At the LAK level, orthorhombic TaTiSi2 [#65] shows a mean atomic volume of 15 A^3/atom.
At the MACE-MPA-0+D3(BJ) (machine-learned potential) level, cubic Mg4HfSiO8 [#216] (remark: without LO-TO splitting) shows an ω_max(Γ) of 807 cm⁻¹.
At the SevenNet-l3i5 (machine-learned potential) level, HfTiO2 [P-6] shows a mean atomic volume of 11 A^3/atom.
At the GGA-PBEsol level, orthorhombic MgSiN2 [Pna21] (+2% uniaxial strain along [100]) shows an effective mass of electrons of 0.35 m_0.